crystal & case & method & remark & result \\
\hline
N-doped Σ3 (111)[1$\bar{1}$0] symmetric tilt grain boundary of fcc Rh & substitutional at a Rh site 3.3 Å from the GB plane, one solute per 0.75 nm² & r²SCAN & this method missed its lab check; the solute relaxes over 1 Å off that site & E$_{seg}$ vs. interstitial solute in bulk Rh (E$_{seg}$ < 0: segregation favored) 0.82 eV \\
hydrogen at the coincidence-lattice interface of rhodium (111) with the nitrogen-terminated (0001) face of WC-type TaN & 1.00 nm² of interface per solute atom, surface cell ratio 16:13, relative rotation 13.9°, residual TaN strain 1.5% / 1.5% & PBEsol & not checked against measurements; an idealized interface, with no sites tried inside the TaN & ΔE$_{seg}$ for the lowest-energy segregation site, bulk Rh interstitial reference (negative = attractive) 0.01 eV \\
boron at the coincidence-lattice interface between the (111) face of Rh and the (001) face of TiN & 1.00 nm² of interface per solute atom, surface cell ratio 16:11, relative rotation 4.3°, residual TiN strain 2.4% / -0.8% & RPBE & not checked against measurements; an idealized interface, with no sites tried inside the TiN & ΔE$_{seg}$ for the lowest-energy segregation site, bulk Rh interstitial reference (negative = attractive) -1.03 eV \\